1. one adsorbed P atom on an Au(111) substrate: r²SCAN+rVV10 distance to the closest Au atom at the transition state for the easiest surface hop 2.31 Å, height above the topmost atom of the clean surface at the saddle point of the lowest-barrier hop 1.56 Å, q_Bader at the saddle point of the easiest hop 0.16 e, abs(m_s) of the adatom from Hirshfeld partitioning, saddle point of the lowest-barrier hop 0.00 μ_B